low quartz (silicon(IV) oxide), K–C defect pair (K_i–C_Si), charge 0, C1 symmetry, local vibrational mode: the 3rd highest of 3, in a phonon gap; r2SCAN meta-GGA (remark: its lab check passed, but had no case like this; may lie within the host's longitudinal optical band); harmonic wavenumber: 887 cm-1; harmonic wavenumber (¹³C in place of ¹²C at the defect's C): 883 cm-1
diamond cubic Si [Fd-3m], B on Si's site next to Pt on Si's site, charge 0, Cs but nearly C3v symmetry, local vibrational mode: the highest of 2, mainly a stretch of Si-B; PBEsol at r2SCAN's lattice; harmonic wavenumber (64-site cell, one k-point): 643 cm-1
β-trisilicon tetranitride, vacancy–P defect pair (V_Si–P_Si), charge -3, Cs symmetry, local vibrational mode: the 2nd highest of 3 found about its light atoms, mostly of atoms other than the defect's P, in a phonon gap; PBEsol at r2SCAN's lattice (remark: its lab check passed, but had no case like this; further local modes may be missing); harmonic wavenumber: 789 cm-1